According to r2SCAN, Ru2MgSi (space group Cmcm) has an ε″ (interband, 0.5 eV) of 46, an ε″ (interband, 0.75 eV) of 37, an ε″ (interband, 1 eV) of 23, an ε″ (interband, 1.25 eV) of 22, an ε″ (interband, 1.5 eV) of 23 and an ε″ (interband, 2 eV) of 21.
At the r²SCAN+rVV10 level, La6GeSb2S3 (space group C2/m) shows an ε″ (interband, 0.5 eV) of 4.8, an ε″ (interband, 0.75 eV) of 2.9, an ε″ (interband, 1 eV) of 3.6, an ε″ (interband, 1.25 eV) of 5.6, an ε″ (interband, 1.5 eV) of 6.9 and an ε″ (interband, 2 eV) of 6.2.
According to r2SCAN, Pd6DyNaO8 (space group Pm-3) has an ε″ (interband, 3 eV) of 9.8 and an ε″ (interband, 5 eV) of 3.1.
At the r2SCAN level, CuZr4Ge (space group P4/mcc) shows an ε″ (interband, 0.5 eV) of 86, an ε″ (interband, 0.75 eV) of 59, an ε″ (interband, 1 eV) of 40, an ε″ (interband, 1.25 eV) of 29, an ε″ (interband, 1.5 eV) of 22 and an ε″ (interband, 2 eV) of 19.